Simulation summary

According to r2SCAN meta-GGA, substitutional As on the Si site at the Si-terminated NiSi₂(111)/Ta-terminated WC-type TaN(0001) coincidence interface (one solute atom per 0.88 nm², matched at 7:12 surface cells, rotated by 10.9°, TaN strained by -1% and -1%) (remark: not checked against measurements; an idealized interface, with no sites tried inside the TaN; the host has moments that may be an artifact; the conductor would break within itself first) has an energy to move a solute from a substitutional site in bulk NiSi₂ to the NiSi₂ fracture surface (negative if bound) of -1.22 eV. According to r2SCAN meta-GGA, NiSi₂(111)/α-quartz SiO₂(0001) coincidence interface with Si and O terminations respectively, Sb on a Si site (one solute atom per 0.88 nm², matched at 7:4 surface cells, rotated by 19.1°, SiO2 strained by 2.4% and 2.4%) (remark: not checked against measurements; an idealized interface, with no sites tried inside the SiO2; the partner has distorted; the fracture surfaces are metastable; the conductor would break within itself first; the bare oxygen-rich face may have a lower form) has an energy to move a solute from a substitutional site in bulk NiSi₂ to the NiSi₂ fracture surface (negative if bound) of -3.15 eV. At the r2SCAN meta-GGA level, As substituting for Si at the metastable form of the coincidence interface of Si-terminated NiSi2(111) with N-terminated TiN(111) (one solute atom per 0.88 nm², matched at 7:12 surface cells, rotated by 10.9°, TiN strained by -2.8% and -2.8%) (remark: not checked against measurements; an idealized interface, with no sites tried inside the TiN; the clean interface may be only metastable; the fracture surfaces are metastable; the conductor would break within itself first) shows an energy to move a solute from a substitutional site in bulk NiSi₂ to the NiSi₂ fracture surface (negative if bound) of -2.03 eV.